First-principles data

formula  system  functional  electron affinity (EA) [eV]
wurtzite AlP  (112̄0) slab, 15.4 Å thick film  revTPSS  3.79